Computed values

Q: What does SevenNet-l3i5 (machine-learned potential) give for the point defect As_i× in CsMg2Zn2As3 (cesium magnesium zinc arsenide) (Pmmm, No. 47) (32-atom host supercell, chemical potentials taken from the elemental phases)?
A: The formation enthalpy is 1.07 eV.

Task: estimate the LDA result for the point defect V_O× (6-fold site) in Mg6O8Si (Fm-3m, No. 225) (60-atom host supercell, chemical potentials taken from the elemental phases) (remark: doubtful: it includes the strain energy of another functional's geometry).
Answer: formation enthalpy 7.59 eV

Q: What does HSE06 give for the point defect V_Ca× in Ca2MgPt7P3 (calcium magnesium platinum phosphide) (I-4m2, No. 119) (26-atom host supercell, chemical potentials taken from the elemental phases) (remark: doubtful: it includes the strain energy of another functional's geometry)?
A: The formation enthalpy is 4.01 eV.

Task: estimate the BEEF-vdW result for the point defect V_Al× (site 1 of 5) in Ru2Co2PtAl5 intermetallic (P4mm, No. 99) (40-atom host supercell, chemical potentials taken from the elemental phases) (remark: doubtful: it includes the strain energy of another functional's geometry).
Answer: formation enthalpy 2.21 eV

Q: What does r²SCAN+rVV10 give for the point defect Rb_Ag× in Rb2AgCrCl6 (rubidium silver chromium chloride) (Fm-3m, No. 225) (40-atom host supercell, chemical potentials taken from the elemental phases)?
A: The formation enthalpy is -2.15 eV.

Q: What does PBEsol give for a neutral Ni vacancy (next to 12 Ni) in CrNi3 (P4/mmm) (36-atom cell, Cr-rich)?
A: The formation enthalpy is 1.80 eV.

Task: estimate the PBEsol result for the point defect V_Yb× in O2SYb2 (P-3m1, No. 164) (30-atom host supercell, chemical potentials taken from the elemental phases).
Answer: formation enthalpy 9.83 eV

Q: What does PBEsol give for a neutral U vacancy in UCdO4 (Cmmm) (24-atom cell, from the pure elements)?
A: The formation enthalpy is 20.13 eV.

Q: What does r²SCAN give for the point defect V_Zn× in Y3PdZn2 intermetallic (P4/mmm, No. 123) (24-atom host supercell, chemical potentials taken from the elemental phases)?
A: The formation enthalpy is 1.50 eV.

Q: What does r²SCAN+SOC give for a neutral Ba vacancy (3-fold site) in Ba2ZnAsSb (P21/m) (30-atom cell, from the pure elements) (remark: doubtful: it includes the strain energy of another functional's geometry)?
A: The formation enthalpy is 4.89 eV.

Task: estimate the r²SCAN result for a neutral Al-on-In antisite in Zr2InAl (P4/mmm) (32-atom cell, from the pure elements).
Answer: formation enthalpy 0.08 eV

Task: estimate the optB86b-vdW result for the point defect V_Al× (site 2 of 3) in NbRu5NiAl5 intermetallic (I-4m2, No. 119) (24-atom host supercell, chemical potentials taken from the elemental phases) (remark: doubtful: it includes the strain energy of another functional's geometry).
Answer: formation enthalpy 3.85 eV